DFT results

r2SCAN meta-GGA predicts that rhombohedral Ni₃Co [R-3m] has a lowest q = 0 optical phonon frequency ν_opt (minus sign if imaginary) of 106.4 cm-1.
DFT (PBEsol) predicts that trigonal ZnMo₂ [P-3m1] has a lowest q = 0 optical phonon frequency ν_opt (minus sign if imaginary) of 119.5 cm-1.
EAM (force field) predicts that tetragonal Pt₅Co [P4/mmm] has a lowest q = 0 optical phonon frequency ν_opt (minus sign if imaginary) of 55.95 cm-1.
MACE-MPA-0 (machine-learned potential) gives orthorhombic Zn₃Zr₂ [Cmcm] a lowest q = 0 optical phonon frequency ν_opt (minus sign if imaginary) of 55.30 cm-1.
DFT (PBEsol) gives monoclinic Sc₆PAs₅ [C2/m] a lowest q = 0 optical phonon frequency ν_opt (minus sign if imaginary) of 119.0 cm-1.
SevenNet-0 (machine-learned potential) predicts that TiMoSn [I4/mmm] has a lowest q = 0 optical phonon frequency ν_opt (minus sign if imaginary) of 42.92 cm-1.
DFT (PBEsol) gives rhombohedral Sn₄CuNi₂ [R-3m] a lowest q = 0 optical phonon frequency ν_opt (minus sign if imaginary) of 72.10 cm-1.
PET-OMat-S (machine-learned potential) gives Au5Sn4 [I4/m] a lowest q = 0 optical phonon frequency ν_opt (minus sign if imaginary) of 31.91 cm-1.
DFT (PBEsol) gives trigonal Al₂WTi₃C₂ [P3m1] a lowest q = 0 optical phonon frequency ν_opt (minus sign if imaginary) of 86.74 cm-1.
DFT (PBEsol) predicts that tetragonal Cu₃La₂Ca [P4/mmm] has a lowest q = 0 optical phonon frequency ν_opt (minus sign if imaginary) of 49.26 cm-1.
MACE-MPA-0 (machine-learned potential) predicts that hexagonal SnAuBa [P6₃/mmc] has a lowest q = 0 optical phonon frequency ν_opt (minus sign if imaginary) of 34.26 cm-1.
MACE-MPA-0 (machine-learned potential) gives hexagonal Sn₂Ga₃AgCa₃ [P-62m] a lowest q = 0 optical phonon frequency ν_opt (minus sign if imaginary) of 45.98 cm-1.
DFT (PBEsol) gives tetragonal AlNiPt₂Co₂ [P4mm] a lowest q = 0 optical phonon frequency ν_opt (minus sign if imaginary) of 81.45 cm-1.
MACE-MPA-0 (machine-learned potential) predicts that trigonal CdPb₂Se₂Te [P-3m1] has a lowest q = 0 optical phonon frequency ν_opt (minus sign if imaginary) of 33.47 cm-1.
rVV10 gives monoclinic ZrHfSeTe₃ [Cm] a lowest q = 0 optical phonon frequency ν_opt (minus sign if imaginary) of 57.94 cm-1.
PET-OMat-S (machine-learned potential) gives tetragonal MnCr₂V [I4/mmm] a lowest q = 0 optical phonon frequency ν_opt (minus sign if imaginary) of 178.1 cm-1.